Simulation summary

ligand redistribution GeCl4(g) + In(CH3)3(g) → GeCl3CH3(g) + In(CH3)2Cl(g) by ωB97M-V//ωB97X-D3(BJ) (remark: not checked against measurements) => H(TS) − H(separated reactants) at 298 K on the singlet (S = 0) surface 63.4 kJ/mol
wurtzite AlN (space group P63mc), Ge on Al's site next to Si on Al's site, charge -1, spin 1/2, about Cs symmetry, nucleus: Al with 4 N at 1.87 to 1.90 Å, 5.12 Å from the atom with the most spin, mean of 2 alike by PBEsol on HSE06 geometries (remark: this charge is never the stable one) => ²⁷Al CQ 2.05 MHz, site spin magnetisation (Voronoi-cell integration) 0.006 electrons
TaN (space group P-6m2, no. 187), (01-12) slab, WC prototype, asymmetric 16.3 Å slab optimized with 1×1 periodicity, cut across a 0.42 Å interplanar gap, one side ending in N and the other in Ta by DFT (r2SCAN) (remark: r2SCAN probably overstates the clean faces' magnetism) => E_vac − EF (on the side cut with N outermost) 5.43 eV, E_vac − EF (on the side cut with Ta outermost) 4.20 eV
one adsorbed Fe atom on the bare (110) surface of RuO2, non-reacted adsorption configuration by RPBE (remark: the same calculation in r2SCAN+rVV10 missed its lab check; the slab's magnetism may be an artefact) => binding energy relative to the free atom (positive = bound) 3.34 eV